Simulation summary

When HfO2 in the tetragonal P42/nmc phase with 3.12% lanthanum and 3.12% tantalum substitution on the cation sublattice (stress-free, one quasi-random Hf30LaTaO64 cell) is calculated with r²SCAN+rVV10 (remark: not checked against measurements; the tetragonal cell is distorted, and is tetragonal only on average), the shortest edge of the pseudocubic cell is 5.078 Å, the middle edge of the pseudocubic cell is 5.080 Å and the longest edge of the pseudocubic cell is 5.190 Å.
We ran RPBE on r²SCAN+rVV10 geometries on lone tin adatom on suspended monolayer 1H-WS2 with one oxygen dopant replacing an S atom of the upper face (remark: the same calculation in r2SCAN+rVV10 missed its lab check) and found that its binding energy (at its deepest site, against the free atom, positive if bound) is 0.33 eV, its energy relative to the free atom (at the transition state for passing through) is 6.60 eV, its energy relative to an adatom on the pristine sheet (at its deepest site) is 0.14 eV and its energy relative to an adatom on the pristine sheet (at the transition state for passing through) is 7.07 eV.
We ran LAK + Boltzmann transport on the (100) surface of CsCl-type NiAl with one Ta atom per periodic cell adsorbed on its terminating Al plane (131 Å² surface cell) (remark: the same calculation in r2SCAN missed its lab check on pure metals) and found that its diffuseness 1 - p of electron scattering (share of drift momentum lost, 0 if specular) is 0.383, its added resistivity times thickness per surface of a thick film is 4.33 μΩ cm nm, its diffuse-scattering cross-section per defect is 47.5 Å² and its rise in resistivity times thickness over the clean surface's, scaled to one defect per nm² is 5.36 μΩ cm nm.
When an O vacancy with added H near the interface of orthorhombic Hf0.5Zr0.5O2(100) on amorphous SiO2 (0.7 Å into the orthorhombic Hf0.5Zr0.5O2 from interface 1) is calculated with TASK (remark: one site in one model; a metastable level in HSE06; the passivant doesn't stay bonded at the defect; its depth differs with its charge; the same calculation in HSE06 missed its lab check), the transition level above valence band of orthorhombic Hf0.5Zr0.5O2 (+2/+1) is 1.08 eV.
When the gas-phase dissociative electron attachment e⁻ + GaCp → Ga + Cp⁻ is calculated with r²SCAN-D4//ωB97X-D3(BJ) (remark: not checked against measurements), the thermochemical threshold energy at 0 K is 1.89 eV.
We ran r²SCAN+rVV10 on GeS2, amorphous phase (remark: a learned potential made the glass) and found that its calculated gap with tail states is 1.76 eV.
When ScRe2O6 (P21/c) (r2SCAN structure, axes b < c < a) is calculated with r²SCAN + SOC + Boltzmann transport with a constant mean free path (remark: not checked against measurements), the transverse orbital magnetoresistance Δρ/ρ (averaged over three axes, with field times mean free path at 100 T nm) is 1.2 %, the transverse orbital magnetoresistance Δρ/ρ (averaged over three axes, with field times mean free path at 1000 T nm) is 50 %, the longitudinal orbital magnetoresistance Δρ/ρ (averaged over three axes, with field times mean free path at 100 T nm) is 0.57 % and the longitudinal orbital magnetoresistance Δρ/ρ (averaged over three axes, with field times mean free path at 1000 T nm) is 17 %.
When the MoO2Cl2 adsorption complex on clean Mo(110) (coverage 0.89 per nm², intact) is calculated with r²SCAN+rVV10 (remark: partly dissociated, with a bond stretched by over 18%; at best metastable, as a reacted form is lower in r2SCAN+rVV10), the shortest bond from adsorbate Cl to surface Mo is 2.52 Å, the shortest bond from adsorbate Mo to surface Mo is 2.39 Å, the shortest bond from adsorbate O to surface Mo is 1.91 Å, the largest change in Mo-Cl bond length on adsorption is 0.599 Å and the largest change in Mo-O bond length on adsorption is 0.393 Å.